At the PET-OMat-S (machine-learned potential) level, the (0001) facet of SrCa₈Pd₆ [#148] (film thickness 12.0 Å) shows a surface formation energy of 0.38 J/m^2.
At the r²SCAN level, the (11-20) facet of CaCu₃ [#166] (film thickness 4.1 Å) shows a surface formation energy of 1.14 J/m^2.
At the r²SCAN+SOC level, the (010) facet of Pt₂Au₂Cu₃ [#2] (film thickness 10.7 Å) (remark: doubtful: it includes the strain energy of another functional's geometry) shows a surface formation energy of 1.44 J/m^2.
At the PET-OMAD-S (machine-learned potential) level, the (110) facet of WIr₂Ga [#123] (film thickness 6.0 Å) shows a surface formation energy of 2.65 J/m^2.